4H-SiC, C-site Cl (ClC), 4H polytype, charge +2, spin 1/2, on the hexagonal site of C, about Cs symmetry, nucleus: Si with 4 C at 1.87 to 1.90 Å, 3.15 Å from the atom with the most spin, mean of 2 alike
functional: HSE06
spin density integrated over the atom's Voronoi cell: 0.014 electrons
atomic s spin population ρ_s (PAW sphere): 0.002 electrons
p-orbital spin population in the atom's PAW sphere: 0.004 electrons
d-projected spin magnetization within the atom's PAW sphere: 0.002 electrons

Ir4Si5 (P21/m), r2SCAN structure, axes b < a < c
functional: LAK + Boltzmann transport with a constant relaxation time
remark: the same calculation in r2SCAN missed its lab check on Hall coefficients for a constant mean free path; so anisotropic that a polycrystal's value can lie far from the mean
ordinary ⟨R_H⟩ (295 K, B → 0, orientation average): -5.55 ×10⁻¹⁰ m³/C

Al3Sc (Pm-3m, no. 221), P at an interstitial site (P_i)
functional: RPBE + defect scattering theory
remark: not checked against measurements; a host atom left its site as it relaxed
specific residual resistivity (dilute limit): 17.1 μΩ cm per at.%

In-Ga-Zn oxide (amorphous, 5:1:6 metal atomic ratio), O atom (neighbours Zn at 1.99 Å (which has 4 O), In at 2.22 Å (6 O), In at 2.22 Å (3 O), In at 2.27 Å (5 O); 3.18 Å from the defect) at an O vacancy (charge +1; the missing O was bonded to 1 In and 3 Zn; nearest metals In at 2.0 Å, Zn at 2.4 Å, Zn at 2.5 Å, Zn at 2.7 Å and Zn at 3.7 Å)
functional: r2SCAN
remark: not checked against measurements; a learned potential made the glass; this form is never the stable one in HSE06
¹⁷O Fermi contact term: -36.1 MHz
oxygen-17 principal hyperfine parameter A of smallest magnitude: -25.6 MHz
intermediate-magnitude principal value of the ¹⁷O hyperfine tensor: -25.8 MHz
principal ¹⁷O HFCC (largest in magnitude): -56.9 MHz

the gas-phase reaction Ir(EtCp)(cod) → IrH(cod) + cyclo[C(CHCH3)CHCHCHCH], cod: 1,5-cyclooctadiene
functional: r2SCAN-D4//PBE0-D3(BJ)
remark: the same calculation in ωB97M-V missed its lab check on main-group barriers; the saddle lies below the separated products
enthalpy of activation at 298 K for a single step: 296.8 kJ mol⁻¹

amorphous InGaZnO4, In atom (bonded to 5 O at 2.07 to 2.27 Å), defect-free, quenched sample 6
functional: LAK on r2SCAN geometries
remark: such values missed their lab check, which had only other elements; a learned potential made the glass
¹¹⁵In C_Q: -218 MHz

gas-phase dissociative ionization e⁻ + IrCp(thf) → IrCp⁺ + THF + 2 e⁻, thf: tetrahydrofuran
functional: B2GP-PLYP-D3(BJ)//ωB97X-D3(BJ)
remark: not checked against measurements; a ground state's spin is unsure
thermodynamic threshold energy at 0 K: 7.66 eV

gas-phase dissociative ionization e⁻ + HfI(NMe2)3 → HfI(NMe2)2⁺ + NMe2 + 2 e⁻
functional: r2SCAN-D4//ωB97X-D3(BJ)
remark: not checked against measurements
thermodynamic threshold energy at 0 K: 9.97 eV

α-Al2O3, Al-site P (PAl), charge +1, spin 1/2, about C3 symmetry, nucleus: O with 4 Al at 1.85 to 2.00 Å, 4.15 Å from the atom with the most spin, mean of 3 alike
functional: HSE06
remark: this charge is never the stable one
¹⁷O hyperfine coupling (A_xx + A_yy + A_zz)/3: -3.90 MHz
¹⁷O axial hyperfine parameter b with A∥ = a + 2b: -0.57 MHz
oxygen-17 quadrupole coupling constant (QCC): 2.60 MHz
quadrupolar asymmetry parameter η_Q: 0.50
spin density integrated over the atom's Voronoi cell: 0.003 electrons
p-orbital spin population in the atom's PAW sphere: 0.002 electrons

amorphous In-Ga-Zn oxide (In:Ga:Zn = 5:1:3), In atom (neighbours O at 2.11, 2.18, 2.18, 2.27 and 2.38 Å; H at 1.76 Å; nearest metal Zn at 2.98 Å; 1.76 Å from the defect) at interstitial H (charge -1; as H on metal; nearest metals In at 1.8 Å, Ga at 2.0 Å, Ga at 2.6 Å, Zn at 2.8 Å and In at 3.4 Å)
functional: r2SCAN ΔSCF
remark: not checked against measurements; a learned potential made the glass; usually not the lowest form at this charge; without the cell's charged background, about 0.2 eV higher per unit of positive charge
ΔBE(In 3d) relative to the In mean in the defect-free film: -0.32 eV

isolated Rh⁰–Hf⁰ atom pair, head-on impact, CM-frame energies, lowest electronic state obtained
functional: scalar-relativistic MP2
remark: not checked against measurements; less sure, as one determinant describes the pair poorly
turning-point distance for a collision energy of 3000 eV: 0.526 Å

breaking of the germanium-germanium bond in GeH2(GeH3)-GeH3 (a molecular model of germanium) by the HF2⁻ ion in water, explicit solvation by 3 extra waters, 1 molar etchant, direct channel, not via an adduct
functional: DLPNO-CCSD(T)/CBS//B3LYP-D4 plus ωB97M-V/SMD solvation
remark: this method missed its lab check; a lower path may exist; ωB97M-V's barriers for Ge and SiGe are far above those from measured etch rates
Gibbs free energy barrier at 25 °C (largest rise from the reactants or any preceding minimum): 157.8 kJ mol⁻¹
log10 of the per-bond transition state theory rate in s⁻¹ at 25 °C in 1 M etchant: -14.8

diamond cubic Si, Nb at an interstitial site (Nb_i), μ_tot(q = 0) = 1 μB, μ_tot(q = -1) = 0 μB
functional: r2SCAN
remark: such values missed their lab check
emission FWHM at 0 K for hole capture in charge state -1: 0.10 eV

C2H2* dissociation to 2 CH* on the Al termination of Al3Ta(110)
functional: optB88-vdW//rev-vdW-DF2
remark: the same calculation in rev-vdW-DF2 missed its lab check
forward activation barrier from the adsorbed reactant: 0.84 eV
TS energy vs. gas-phase reactant: -0.91 eV

an isolated pair of neutral Y and Rh atoms, lowest electronic state found, spin-unrestricted
functional: scalar-relativistic MP2
remark: unlike r2SCAN's
net number of unpaired spins at a separation of 0.5 Å: 0.00
net number of unpaired spins at a separation of 0.7 Å: 0.00

AlN(0001) with a 3:4 ratio of adsorbed F to top-layer Al, surface Al atom (bonded to 3 N, and to C of the adsorbate; 1.7 Å below the adsorbate-free surface's top heavy atom) beside reacted AlMe2Cl (split into C2H6Al (on Al and F) and Cl (on Al)), θ = 1.00 nm⁻²
functional: r2SCAN+rVV10
remark: the slab has an unscreened polarization field; other products may be lower
minimum bond distance r_min(Al–N): 1.88 Å
Al-N bond length (max): 1.91 Å
Al(surface)-C(adsorbate) bond distance: 2.10 Å

amorphous In-Ga-Zn oxide (In:Ga:Zn = 3:1:1), Zn atom (bonded to 5 O at 1.94 to 2.32 Å), defect-free, quenched sample 3
functional: r2SCAN
remark: such values missed their lab check; a learned potential made the glass
nuclear quadrupole coupling constant C_Q of ⁶⁷Zn: -10.8 MHz
η_Q: 0.79

CaF2-type NiSi2, Ni-site Fe (FeNi)
functional: RPBE
remark: not checked against measurements
elastic dipole P, with P_ij = P δ_ij (positive for expansion of the host): -4.5 eV

centrosymmetric orthorhombic (Pbcn) HfO2 with Al dopants on 3.12% and Nb dopants on 3.12% of the metal sites, cell and ions relaxed to zero stress, single Hf30AlNbO64 SQS cell
functional: r2SCAN+rVV10
remark: not checked against measurements
energy relative to the polar orthorhombic Pca2_1 phase: 41.9 meV per formula unit

gaseous MoCl4Br, name: bromotetrachloromolybdenum
functional: ωB97M-V without VV10//ωB97X-D3(BJ)
remark: not checked against measurements
mean static electronic polarizability volume α′: 19.5 Å³

Si (Fd-3m) with In on 1.85% of the Si sites (9.2×10²⁰ cm⁻³), periodic array of neutral dopants, at the undoped r2SCAN lattice, no spin-orbit coupling
functional: LAK on r2SCAN geometries
remark: not checked against measurements; its carriers are neither clearly free nor bound
band velocity relative to the undoped band's (corrected for the array's band folding, valence band, at the level that one hole per dopant would reach): 0.93
spectral weight retained by the unfolded valence band at the level one hole per dopant would reach: 62 %
share of the band on In (valence band, at the level that one hole per dopant would reach): 15 %
share of the band on the replaced atom before doping (valence band, at the level that one hole per dopant would reach): 1.9 %

Si–N bond cleavage by aqueous HF2⁻ in the silicon nitride cluster model Si(NH2)3-N(SiH3)2, associative attack at 1 molar etchant, with 3 more water molecules included explicitly
functional: ωB97M-V/C-PCM//B3LYP-D4
remark: this method missed its lab check; probably overstates the barrier, as another protonated group would leave first; ωB97M-V's Si-N barriers are far below those from measured etch rates
Gibbs free energy barrier at 25 °C (largest rise from the reactants or any preceding minimum): 93.6 kJ mol⁻¹
log10 of the per-bond transition state theory rate in s⁻¹ at 25 °C in 1 M etchant: -3.6

In-Ga-Zn oxide (amorphous, 1:1:4 metal atomic ratio), O atom (bonded to 2 Ga and 2 Zn; to 2 Ga and 1 Zn without the defect; 3.41 Å from the defect) at an O vacancy holding two H (charge 0; as two H on metals; the missing O was bonded to 2 Ga and 1 Zn; nearest metals Zn at 1.9 Å, Ga at 1.9 Å, Ga at 2.1 Å, Ga at 3.0 Å and Ga at 3.1 Å)
functional: r2SCAN
remark: such values missed their lab check; a learned potential made the glass; includes a lasting rearrangement of the glass
nuclear quadrupole coupling constant C_Q of ¹⁷O: -3.50 MHz
η_Q: 0.38

In-Ga-Zn oxide (amorphous, 1:3:2 metal atomic ratio), O atom (neighbours Ga at 1.81 Å (which has 4 O), In at 2.11 Å (5 O), In at 2.24 Å (6 O)), defect-free, melt-quenched sample 4, broadened by 1 eV, energy scale aligned to the experimental peak of ZnO
functional: r2SCAN with a full core hole
remark: not checked against measurements; a learned potential made the glass
σ_peak (O K-edge absorption, 1st of 4 peaks): 1.05 Mb
cross section at the 2nd of 4 maxima in the O K-edge NEXAFS: 0.68 Mb
σ_peak (O K-edge XAS, peak 3 of 4): 0.72 Mb
O K-edge NEXAFS peak height (absolute cross section, 4th of 4 peaks): 0.44 Mb